DFT results

With r2SCAN+rVV10//rev-vdW-DF2, we obtain for Al(N(CH3)2)2(dmap) adsorbed on Al/Cu-terminated η2-CuAl(001) (axes b < c < a) (dmap: 1-dimethylamino-2-propoxide) (remark: the same calculation in rev-vdW-DF2 missed its lab check on binding energies) a G_ads (harmonic), 10 Pa, 200 °C of -1.92 eV, a G_ads (harmonic), 10 Pa, 300 °C of -1.55 eV and a G_ads (harmonic), 10 Pa, 400 °C of -1.19 eV.